Compound; Symmetry; Case; Method; Remark; Result
K2TaNbO6; P4/mmm, no. 123; (001)-plane biaxial strain: +2%; PET-OMat-S (machine-learned potential); -; "strain-induced change in total energy 13.25 meV/atom; mean biaxial stress (tension positive) 7.681 GPa"
fcc copper; -; (110)-plane biaxial strain: -1.5%; EAM (force field); -; "strain-induced change in total energy 4.357 meV/atom; mean biaxial stress (tension positive) -3.918 GPa"
Ca3WO6 (tricalcium tungstate); R-3, no. 148; (0001)-plane biaxial strain: -1%; CHGNet 0.3.0 (machine-learned potential); -; "strain-induced change in total energy 1.112 meV/atom; mean biaxial stress (tension positive) -1.217 GPa"
gamma-InSe; R3m; +1.6% uniaxial strain along [11-20], other dimensions held; PBE+D3(BJ); -; "strain-induced change in total energy 1.454 meV/atom; applied uniaxial stress (σ > 0 for tension) 0.979 GPa"
zinc-blende beryllium selenide; F-43m, no. 216; strained +1.5% in shear between [110] and [001]; DFT (PBE); -; "strain-induced change in total energy 0.802 meV/atom; τ_shear 0.997 GPa"
Sn5SiGe6; P31m, no. 157; (0001)-plane biaxial strain: -1%; DFT (PBE); -; "strain-induced change in total energy 1.799 meV/atom; mean biaxial stress (tension positive) -1.127 GPa"
GaAlP2; P-4m2, no. 115; under biaxial strain of +2.4% in the (110) plane, other dimensions fixed; PET-OMAD-S (machine-learned potential); -; "strain-induced change in total energy 12.57 meV/atom; mean biaxial stress (tension positive) 3.942 GPa"
Cu4In3Sn; Pmm2, no. 25; ε = +2% along [100], all other strain components zero; PET-OMat-S (machine-learned potential); -; "strain-induced change in total energy 1.967 meV/atom; applied uniaxial stress (σ > 0 for tension) 1.619 GPa"
AlB5As6; Pm, no. 6; under biaxial strain of +3% in the (100) plane, other dimensions fixed; GFN1-xTB (tight binding); -; "strain-induced change in total energy 24.79 meV/atom; mean biaxial stress (tension positive) 8.537 GPa"
InGaN2; Pmc2_1, no. 26; uniaxial [010] strain of -1.5%; DFT (PBEsol); -; "strain-induced change in total energy 2.021 meV/atom; applied uniaxial stress (σ > 0 for tension) -3.136 GPa"
Mn3Ga; P2_1/m, no. 11; (010)-plane biaxial strain: +0.5%; SevenNet-l3i5 (machine-learned potential); doubtful; "strain-induced change in total energy 0.493 meV/atom; mean biaxial stress (tension positive) 1.292 GPa"
GeSi2O6; C222, no. 21; uniaxial [001] strain of +0.5%; r2SCAN meta-GGA; -; "strain-induced change in total energy 0.074 meV/atom; applied uniaxial stress (σ > 0 for tension) 0.432 GPa"
In3PAsSb; Cm, no. 8; (001)-plane biaxial strain: -2.4%; DFT (PBEsol); -; "strain-induced change in total energy 9.238 meV/atom; mean biaxial stress (tension positive) -2.107 GPa"
ilmenite-type LiNbO3; R-3; -2.4% biaxial strain in the (0001) plane; DFT (PBE); -; "strain-induced change in total energy 12.87 meV/atom; mean biaxial stress (tension positive) -7.274 GPa"
CdHgSTe; P3m1, no. 156; uniaxial [0001] strain of +0.5%; r2SCAN+SOC; -; "strain-induced change in total energy 0.138 meV/atom; applied uniaxial stress (σ > 0 for tension) 0.304 GPa"
LaYAl2O6; I-42m; -1.6% uniaxial strain along [100]; DFT (PBE); -; "strain-induced change in total energy 2.632 meV/atom; applied uniaxial stress (σ > 0 for tension) -4.731 GPa"
NaYbS2; R-3m, no. 166; uniaxial [0001] strain of +2%; r2SCAN meta-GGA; 4f levels left out; "strain-induced change in total energy 1.827 meV/atom; applied uniaxial stress (σ > 0 for tension) 1.360 GPa"
MgMnCo2Ag2; P2_1/m, no. 11; uniaxial [001] strain of -2.25%; SevenNet-l3i5 (machine-learned potential); -; "strain-induced change in total energy 2.765 meV/atom; applied uniaxial stress (σ > 0 for tension) -2.707 GPa"
Ca6SiGeO2; Imm2, no. 44; uniaxial [100] strain of +2.4%; MACE-MPA-0 (machine-learned potential); -; "strain-induced change in total energy 3.776 meV/atom; applied uniaxial stress (σ > 0 for tension) 2.322 GPa"
SiSn; P3m1, no. 156; (11-20)-plane biaxial strain: -1%; MACE-MPA-0 (machine-learned potential); -; "strain-induced change in total energy 1.611 meV/atom; mean biaxial stress (tension positive) -0.948 GPa"
KAgAlF5; Pmmm, no. 47; strained +1.12% in shear between [001] and [100]; DFT (PBEsol); -; "strain-induced change in total energy 0.079 meV/atom; τ_shear 0.151 GPa"
Ta2Mo2S5Se3; Pm, no. 6; strained +4.5% in shear between [100] and [010]; PBE+D3(BJ); -; "strain-induced change in total energy 8.631 meV/atom; τ_shear 3.224 GPa"
CaPbPt3O8; R3m, no. 160; ε = +3% along [11-20], all other strain components zero; PET-OMat-S (machine-learned potential); -; "strain-induced change in total energy 8.395 meV/atom; applied uniaxial stress (σ > 0 for tension) 6.086 GPa"
NaLi5P2; P3m1, no. 156; (0001)-plane biaxial strain: +2%; DFT (PBEsol); -; "strain-induced change in total energy 3.381 meV/atom; mean biaxial stress (tension positive) 1.838 GPa"
InAlO3; R3c, no. 161; (11-20)-plane biaxial strain: +1.5%; PBE+D3; -; "strain-induced change in total energy 4.143 meV/atom; mean biaxial stress (tension positive) 4.474 GPa"
TiAl3-type VPd3; -; under biaxial strain of +2.4% in the (001) plane, other dimensions fixed; MEAM (force field); -; "strain-induced change in total energy 21.27 meV/atom; mean biaxial stress (tension positive) 9.203 GPa"
CoNiB; Fmmm, no. 69; (100)-plane biaxial strain: -1.2%; SevenNet-0 (machine-learned potential); -; "strain-induced change in total energy 2.749 meV/atom; mean biaxial stress (tension positive) -4.278 GPa"
NaPt3Al; P6/mmm, no. 191; uniaxial [0001] strain of -1%; PET-OMAD-S (machine-learned potential); -; "strain-induced change in total energy 1.271 meV/atom; applied uniaxial stress (σ > 0 for tension) -2.385 GPa"
In2Ga2Sb3P; R3m, no. 160; uniaxial [11-20] strain of +1.5%; PET-OMAD-S (machine-learned potential); -; "strain-induced change in total energy 1.261 meV/atom; applied uniaxial stress (σ > 0 for tension) 0.931 GPa"
Mg2ZrTiS6; R3, no. 146; uniaxial [11-20] strain of -1%; PET-OMAD-S (machine-learned potential); -; "strain-induced change in total energy 0.500 meV/atom; applied uniaxial stress (σ > 0 for tension) -0.821 GPa"
Si3C2Ge; I-4m2; -4.5% biaxial strain in the (001) plane, other dimensions held; PET-OMAD-S (machine-learned potential); -; "strain-induced change in total energy 57.56 meV/atom; mean biaxial stress (tension positive) -16.90 GPa"
SiGe3; P-6m2, no. 187; uniaxial [1-100] strain of -1%; Tersoff (force field); -; "strain-induced change in total energy 0.996 meV/atom; applied uniaxial stress (σ > 0 for tension) -1.449 GPa"